| Crystal | System | Method | Remark | Result |
|---|---|---|---|---|
| aminated monoclinic HfO2(001), with 3.8 bridging NH2 and 3.8 bridging OH per nm² | recoil ejection of NH2 from the surface, recoil: 5.858 eV to whole NH2, direction: outward normal, N-Hf bonds to surface: 2, depth of group's N below highest atom: 0.82 Å, cell: 1.06 nm², temperature: 0 K, one trajectory | r2SCAN molecular dynamics | - | potential energy change ΔV at 6.54 fs along the trajectory 1.04 eV; potential energy change ΔV at 13.57 fs along the trajectory 2.48 eV; potential energy change ΔV at 22.39 fs along the trajectory 3.60 eV; potential energy change ΔV at 34.17 fs along the trajectory 4.30 eV; potential energy change ΔV at 50.67 fs along the trajectory 4.67 eV; potential energy change ΔV at 70.17 fs along the trajectory 4.99 eV |
| clean W(110) surface after addition of 4.7 Cl/nm² | recoil ejection of WCl from the surface, kick along the outward normal to the group WCl as a whole with ligands that it shared with its neighbours, which has 10 W-W, 1 W-Cl and 2 Cl-W bonds to the surface and whose W lies 1.83 Å below the highest atom, 0.85 nm² cell at 0 K, one trajectory after a recoil of 13.84 eV | r2SCAN molecular dynamics | - | potential energy change ΔV at 158.89 fs along the trajectory 10.38 eV; potential energy change ΔV at 201.78 fs along the trajectory 10.90 eV; potential energy change ΔV at 255.19 fs along the trajectory 10.79 eV |
| bare Al(111) slab | recoil ejection of Al from the surface, kick 25° from the outward normal at a random open azimuth to the Al atom, which has 9 Al-Al bonds to the surface and is outermost, 0.83 nm² cell at 0 K, one trajectory after a recoil of 5.38 eV | r2SCAN molecular dynamics | - | potential energy change ΔV at 75.45 fs along the trajectory 3.19 eV; potential energy change ΔV at 92.78 fs along the trajectory 3.63 eV; potential energy change ΔV at 115.39 fs along the trajectory 3.95 eV; potential energy change ΔV at 140.2 fs along the trajectory 4.15 eV |
| bare Pt(111) slab | one impact of a neutral 6.8 eV Xe atom, target at 0 K, bombarded at 30° to the normal, line of incidence 1.38 and 1.86 Å from two Pt atoms in the top surface plane, depth zero at the highest host atom, negative on the vacuum side | r2SCAN molecular dynamics | one trajectory, not a mean | potential energy change ΔV at 368.6 fs along the trajectory 1.16 eV |
| Si(100)-(2×1), with one H on each dimer atom, then modified (H replaced by F: 1.7 per nm²) | recoil ejection of SiF from the surface, kick along the outward normal to the group SiF as a whole, which has 3 Si-Si bonds to the surface and whose Si lies 1.51 Å below the highest atom, 1.18 nm² cell at 0 K, one trajectory after a recoil of 8.683 eV | r2SCAN molecular dynamics | - | potential energy change ΔV at 101.8 fs along the trajectory 6.73 eV; potential energy change ΔV at 128.8 fs along the trajectory 6.87 eV |
| graphite(0001) | one impact of a neutral 14 eV Ar atom, incident at 60° from the normal, on a line that passes 1.80 Å from C at the top and 0.95 Å from C at the top, slab at 0 K, depths below the host's highest atom, negative above it | r2SCAN molecular dynamics | one trajectory, not a mean | potential energy change ΔV at 1.3 fs along the trajectory -0.03 eV; potential energy change ΔV at 9.2 fs along the trajectory 0.00 eV; potential energy change ΔV at 17.1 fs along the trajectory 0.17 eV; potential energy change ΔV at 25.1 fs along the trajectory 0.68 eV; potential energy change ΔV at 33.4 fs along the trajectory 1.51 eV; potential energy change ΔV at 42 fs along the trajectory 2.35 eV |
| bare Mo(110) | one impact of a neutral 15 eV Ar atom, incident along the normal, aimed at a point 0.1 Å from the middle of the widest gap between the top atoms, on a line that passes 1.56 Å from Mo at the top and 1.72 Å from Mo at the top, slab at 0 K, depths below the host's highest atom, negative above it | r2SCAN molecular dynamics | one trajectory, not a mean | potential energy change ΔV at 1.3 fs along the trajectory -0.03 eV; potential energy change ΔV at 8.9 fs along the trajectory 0.03 eV; potential energy change ΔV at 16.6 fs along the trajectory 0.38 eV; potential energy change ΔV at 24.4 fs along the trajectory 1.51 eV; potential energy change ΔV at 32.9 fs along the trajectory 5.01 eV; potential energy change ΔV at 41.6 fs along the trajectory 10.31 eV |
| Si0.5Ge0.5(100)-(2×1), with one H on each dimer atom, then modified (H replaced by F: 6.5 per nm²) | recoil ejection of SiF3 from the surface, SiF3 launched as a whole with 3.594 eV along the outward normal, its Si having 1 bond to surface Ge and lying 0.98 Å below the outermost atom, 1.22 nm² surface cell, T = 0 K, single trajectory | r2SCAN molecular dynamics | - | potential energy change ΔV at 20.82 fs along the trajectory 0.72 eV; potential energy change ΔV at 40.43 fs along the trajectory 1.52 eV; potential energy change ΔV at 69.85 fs along the trajectory 2.30 eV; potential energy change ΔV at 112.35 fs along the trajectory 2.94 eV; potential energy change ΔV at 184.27 fs along the trajectory 3.20 eV |
| NH2/NH-terminated amorphous Si3N4 after structural rearrangement | one impact of a neutral 25 eV Ar atom, incident along the normal, aimed at a point 0.1 Å from the highest Si atom, on a line that passes 0.60 Å from H 0.7 Å above the top and 0.66 Å from N at the top, slab at 0 K, depths below the host's highest atom, negative above it | r2SCAN molecular dynamics | the total energy wasn't well conserved; one trajectory, not a mean; a learned potential made the glass | potential energy change ΔV at 36.8 fs along the trajectory 5.48 eV; potential energy change ΔV at 50.7 fs along the trajectory 14.82 eV; potential energy change ΔV at 80.8 fs along the trajectory 15.52 eV; potential energy change ΔV at 108.7 fs along the trajectory 14.59 eV; potential energy change ΔV at 153.9 fs along the trajectory 14.00 eV; potential energy change ΔV at 174.7 fs along the trajectory 12.15 eV |
| α-quartz SiO2(0001) with 9.7 geminal silanols per nm² | recoil ejection of O from the surface, single trajectory, O bonded to 2 Si atoms of the slab and 1.51 Å lower than the highest atom, given 12.93 eV of kinetic energy along the outward normal, 1.44 nm² supercell, T = 0 K | r2SCAN molecular dynamics | - | potential energy change ΔV at 4.45 fs along the trajectory 2.18 eV; potential energy change ΔV at 9.51 fs along the trajectory 5.04 eV; potential energy change ΔV at 15.72 fs along the trajectory 7.47 eV; potential energy change ΔV at 22.21 fs along the trajectory 8.71 eV; potential energy change ΔV at 31.15 fs along the trajectory 9.79 eV; potential energy change ΔV at 43.15 fs along the trajectory 10.85 eV |
| fluorinated α-Al2O3(1-102), with 8.2 terminal F and 8.2 bridging F per nm² | recoil ejection of AlF from the surface, kick along the outward normal to the group AlF as a whole with ligands that it shared with its neighbours, which has 5 Al-O and 2 F-Al bonds to the surface and whose Al lies 3.19 Å below the highest atom, 1.22 nm² cell at 0 K, one trajectory after a recoil of 21.16 eV | r2SCAN molecular dynamics | - | potential energy change ΔV at 59.94 fs along the trajectory 9.51 eV; potential energy change ΔV at 72.04 fs along the trajectory 10.32 eV; potential energy change ΔV at 87.09 fs along the trajectory 10.75 eV; potential energy change ΔV at 105.87 fs along the trajectory 11.95 eV; potential energy change ΔV at 122.83 fs along the trajectory 10.18 eV; potential energy change ΔV at 140.15 fs along the trajectory 10.22 eV |
| initially bare TiN(100), then modified (N replaced by 2 O: 5.6 per nm²) | recoil ejection of O from the surface, single trajectory, O bonded to 2 Ti atoms of the slab and 0.02 Å lower than the highest atom, given 11.93 eV of kinetic energy along the outward normal, 0.71 nm² supercell, T = 0 K | r2SCAN molecular dynamics | - | potential energy change ΔV at 43.87 fs along the trajectory 7.46 eV; potential energy change ΔV at 53.8 fs along the trajectory 7.69 eV; potential energy change ΔV at 64.36 fs along the trajectory 7.90 eV |
| bare Cu(111) | one impact of a neutral 25 eV Ar atom, incident along the normal, on a line that passes 0.71 Å from Cu at the top and 1.90 Å from Cu at the top, slab at 0 K, depths below the host's highest atom, negative above it | r2SCAN molecular dynamics | one trajectory, not a mean | potential energy change ΔV at 161.2 fs along the trajectory 11.53 eV |
| MoS2 (monolayer) | one impact of a neutral 5 eV Cl atom, incident at 90° to the surface plane, undeflected path 1.44 Å from one S and 1.89 Å from a second, both in the topmost layer, target temperature 0 K, depth increasing inward from the highest host atom | r2SCAN molecular dynamics | one trajectory, not a mean | potential energy change ΔV at 89.7 fs along the trajectory 1.09 eV; potential energy change ΔV at 108.2 fs along the trajectory 1.50 eV; potential energy change ΔV at 127.2 fs along the trajectory 1.97 eV; potential energy change ΔV at 147.3 fs along the trajectory 1.21 eV; potential energy change ΔV at 190.8 fs along the trajectory 1.85 eV |
| pristine (-111) facet of m-ZrO2 | recoil ejection of O from the surface, single trajectory, O bonded to 3 Zr atoms of the slab and 0.45 Å lower than the highest atom, given 10.53 eV of kinetic energy along the outward normal, 1.33 nm² supercell, T = 0 K | r2SCAN molecular dynamics | - | potential energy change ΔV at 4.86 fs along the trajectory 1.15 eV; potential energy change ΔV at 10.25 fs along the trajectory 3.72 eV; potential energy change ΔV at 15.64 fs along the trajectory 5.89 eV; potential energy change ΔV at 23.83 fs along the trajectory 7.43 eV; potential energy change ΔV at 33.71 fs along the trajectory 8.24 eV; potential energy change ΔV at 43.21 fs along the trajectory 8.70 eV |
| fluorinated MgO(111), with 13.1 bridging F per nm² | recoil ejection of MgF from the surface, kick along the outward normal to the group MgF as a whole with ligands that it shared with its neighbours, which has 3 Mg-O, 2 Mg-F and 2 F-Mg bonds to the surface and whose Mg lies 0.96 Å below the highest atom, 0.91 nm² cell at 0 K, one trajectory after a recoil of 14.01 eV | r2SCAN molecular dynamics | - | potential energy change ΔV at 6.94 fs along the trajectory 1.46 eV; potential energy change ΔV at 14.3 fs along the trajectory 2.97 eV; potential energy change ΔV at 21.82 fs along the trajectory 3.71 eV; potential energy change ΔV at 29.54 fs along the trajectory 4.73 eV; potential energy change ΔV at 37.98 fs along the trajectory 5.68 eV; potential energy change ΔV at 47.43 fs along the trajectory 6.67 eV |